{"compound": "amorphous SiO2 with 4.1 OH per nm²", "system": "reaction [C4H10O2Si]H* + Ru(EtCp)2 → [C4H10O2Si]Ru(EtCp)* + EtCpH (Ru(EtCp)2 = bis(ethylcyclopentadienyl)ruthenium) at a full inhibitor layer of butyltrihydroxysilane (bound by Si(nBu)(OH)3 + H* → SiC4H11O2* + H2O; 2.8 per nm²), 1.45 nm² cell, gas at 10 Pa", "method": "transition-state theory on rev-vdW-DF2//r2SCAN+rVV10", "remark": "not checked against measurements; one patch of a glass that a learned potential made; the slab has a lower form; with estimated vibrations", "log10 k_des (k_des in s⁻¹) for the gaseous product at 250 °C": 6.5, "log10 of the reaction probability at 250 °C": -19.2}